Within r²SCAN, Nb2ON2F [P-1] is found to have a principal plasma energy ratio ħω_p,mid/ħω_p,max of 0.75, a total solar absorptance of a smooth, flat surface of 70 %, a visible light transmittance of a film 10 nm thick of 76 %, a −ε′/ε″ (633 nm) of 0.00, an optical reflectivity at a wavelength of 633 nm of 17 % and a reflectance difference between polarizations at 633 nm of 11 points. Within r²SCAN, anti-rutile dititanium nitride is found to have a principal plasma energy ratio ħω_p,mid/ħω_p,max of 0.61, a total solar absorptance of a smooth, flat surface of 47 %, a visible light transmittance of a film 10 nm thick of 23 %, a −ε′/ε″ (633 nm) of 0.00, an optical reflectivity at a wavelength of 633 nm of 49 % and a reflectance difference between polarizations at 633 nm of 4 points. Within r²SCAN, Sn4As2Te [No. 166] is found to have a principal plasma energy ratio ħω_p,mid/ħω_p,max of 0.96, a total solar absorptance of a smooth, flat surface of 25 %, a visible light transmittance of a film 10 nm thick of 11 %, a −ε′/ε″ (350 nm) of 1.87, an optical reflectivity at a wavelength of 350 nm of 78 % and a reflectance difference between polarizations at 350 nm of 3 points. Mg2AlSiB4 [No. 187] was studied in r²SCAN, where its principal plasma energy ratio ħω_p,mid/ħω_p,max equals 1, its total solar absorptance of a smooth, flat surface equals 33 %, its visible light transmittance of a film 10 nm thick equals 33 %, its −ε′/ε″ (633 nm) equals 0.48, its optical reflectivity at a wavelength of 633 nm equals 70 % and its reflectance difference between polarizations at 633 nm equals 22 points. Within r²SCAN, TiGaAl2 [No. 139] is found to have a principal plasma energy ratio ħω_p,mid/ħω_p,max of 1, a total solar absorptance of a smooth, flat surface of 48 %, a visible light transmittance of a film 10 nm thick of 15 %, a −ε′/ε″ (633 nm) of 0.00, an optical reflectivity at a wavelength of 633 nm of 50 % and a reflectance difference between polarizations at 633 nm of 9 points. Within r²SCAN+D4, Th2Te5 [No. 12] is found to have a principal plasma energy ratio ħω_p,mid/ħω_p,max of 0.31 and a total solar absorptance of a smooth, flat surface of 62 %. Hf2Mo2C3 [No. 12] was studied in r²SCAN, where its principal plasma energy ratio ħω_p,mid/ħω_p,max equals 0.85, its total solar absorptance of a smooth, flat surface equals 48 %, its visible light transmittance of a film 10 nm thick equals 22 %, its −ε′/ε″ (633 nm) equals 0.00, its optical reflectivity at a wavelength of 633 nm equals 48 % and its reflectance difference between polarizations at 633 nm equals 7 points. Within r²SCAN, Nd4SbTe3 [No. 221] is found to have a principal plasma energy ratio ħω_p,mid/ħω_p,max of 1, a total solar absorptance of a smooth, flat surface of 52 %, a visible light transmittance of a film 10 nm thick of 65 %, a −ε′/ε″ (633 nm) of 0.00, an optical reflectivity at a wavelength of 633 nm of 15 % and a reflectance difference between polarizations at 633 nm of 0 points. Within r²SCAN, WAlC2 [No. 194] is found to have a principal plasma energy ratio ħω_p,mid/ħω_p,max of 0.93, a total solar absorptance of a smooth, flat surface of 58 %, a visible light transmittance of a film 10 nm thick of 61 %, a −ε′/ε″ (633 nm) of 0.00, an optical reflectivity at a wavelength of 633 nm of 25 % and a reflectance difference between polarizations at 633 nm of 2 points. Ca4TlPb3 [P4/mmm] was studied in r²SCAN, where its principal plasma energy ratio ħω_p,mid/ħω_p,max equals 0.92, its total solar absorptance of a smooth, flat surface equals 25 %, its visible light transmittance of a film 10 nm thick equals 56 %, its −ε′/ε″ (800 nm) equals 2.82, its optical reflectivity at a wavelength of 800 nm equals 87 % and its reflectance difference between polarizations at 800 nm equals 4 points. In3Se [No. 166] was studied in r²SCAN+rVV10, where its principal plasma energy ratio ħω_p,mid/ħω_p,max equals 1, its total solar absorptance of a smooth, flat surface equals 33 %, its visible light transmittance of a film 200 nm thick equals 0.00 %, its −ε′/ε″ (555 nm) equals 0.38, its optical reflectivity at a wavelength of 555 nm equals 65 % and its reflectance difference between polarizations at 555 nm equals 0 points.